First-principles data

With DFT-r2SCAN, we obtain for SrCaMg4Pt2 (Amm2) an interband ε2 at 0.5 eV of 78, an interband ε2 at 0.75 eV of 44, an interband ε2 at 1 eV of 27, an interband ε2 at 1.25 eV of 21, an interband ε2 at 1.5 eV of 16 and an interband ε2 at 2 eV of 9.4.